Calculated properties

Compound & Symmetry & Theory & Result & measured \\
\hline
NbSi3CGe3 & Pmm2 & r2SCAN & density 4.460 g/cm³; mean distance to the nearest neighbour 2.175 Å; lattice constant a 3.809 Å; lattice constant b 7.295 Å; lattice constant c 5.454 Å; mean distance from the Nb site to its 2 nearest neighbours 2.125 Å & - \\
Cd3MgS2Se2 & R3m & HSE06 & density 4.569 g/cm³; mean distance to the nearest neighbour 2.540 Å; lattice constant a 4.220 Å; lattice constant c 41.27 Å; mean distance from the Mg site to its 4 nearest neighbours 2.544 Å & - \\
Mg4RhZn & P4/mmm & r2SCAN & density 4.130 g/cm³; mean distance to the nearest neighbour 2.747 Å; lattice constant a 3.234 Å; lattice constant c 10.21 Å; mean distance from the Zn site to its 8 nearest neighbours 2.815 Å & - \\
BaCu4Sb2 & Cmmm & r2SCAN & density 7.087 g/cm³; mean distance to the nearest neighbour 2.698 Å; lattice constant a 4.305 Å; lattice constant b 15.93 Å; lattice constant c 4.338 Å; mean distance from the Sb site to its 4 nearest neighbours 2.592 Å & - \\
Mg2CdZnTe4 & P-42m & r2SCAN & density 4.665 g/cm³; mean distance to the nearest neighbour 2.724 Å; lattice constant a 6.405 Å; lattice constant c 6.393 Å; mean distance from the Te site to its 4 nearest neighbours 2.773 Å & - \\
Cu3Sn & I4/mmm & r2SCAN & density 9.177 g/cm³; mean distance to the nearest neighbour 2.696 Å; lattice constant a 3.853 Å; lattice constant c 7.542 Å; mean distance from the Sn site to its 12 nearest neighbours 2.705 Å & Cu3Sn (phase not stated): density = 8.9 g/cm³ (298 K) \\
BaHN & I4mm & r2SCAN & density 4.839 g/cm³; mean distance to the nearest neighbour 1.538 Å; lattice constant a 4.058 Å; lattice constant c 6.350 Å; mean distance from the Ba site to its 10 nearest neighbours 2.866 Å & - \\
YBiOS2 & Ima2 & r2SCAN & density 6.061 g/cm³; mean distance to the nearest neighbour 2.438 Å; lattice constant a 5.637 Å; lattice constant b 6.742 Å; lattice constant c 10.90 Å; mean distance from Bi to its 2 nearest neighbours 2.357 Å & - \\
NaSrP & P-62m & PBEsol & density 3.162 g/cm³; mean distance to the nearest neighbour 2.990 Å; lattice constant a 7.607 Å; lattice constant c 4.451 Å; mean distance from the Sr site to its 15 nearest neighbours 3.519 Å & - \\
MgGaScSe2Te2 & C2 & r2SCAN & density 4.208 g/cm³; mean distance to the nearest neighbour 2.541 Å; lattice constant a 8.323 Å; lattice constant b 12.10 Å; lattice constant c 5.926 Å; β of the conventional cell 133.1 ° & - \\
Ti6HfSiC4 & P-6m2 & r2SCAN & density 5.847 g/cm³; mean distance to the nearest neighbour 2.238 Å; lattice constant a 3.072 Å; lattice constant c 18.82 Å; mean distance from the Hf site to its 12 nearest neighbours 3.111 Å & - \\
WPt3 & P6_3/mmc & r2SCAN & density 20.90 g/cm³; mean distance to the nearest neighbour 2.699 Å; lattice constant a 5.525 Å; lattice constant c 4.623 Å; mean distance from the Pt site to its 12 nearest neighbours 2.790 Å & - \\